Calculated properties

Compound & Case & Functional & Remark & Gibbs energy barrier at 25 °C (largest rise from the reactants or any minimum reached first) [kJ/mol] \\
\hline
In-O bond-breaking reaction in aqueous etching of In silicate by the F⁻ ion (cluster model In(OH)$_2$(H$_2$O)-OSi(OH)$_3$) & alternative path (not the lowest found) with the incoming ligand adding to the metal first, 3 extra explicit waters, 1 M etchant & LC-ωPBE-D3(BJ)/SMD//B3LYP-D4 & this method missed its lab check; the metal has fewer neighbors than in many solids, so may react far more easily than its film; the metal may hold too few waters; ωB97M-V's barriers on metals are below measured ones; forms with a further bridge, which can be much lower, were left out & 33.0 \\